When BaSrMgTaO6 (F-43m) is calculated with r2SCAN+D3(BJ)-ATM, the DOS near EF (about ±0.4 eV) is 0.671 states/eV per atom.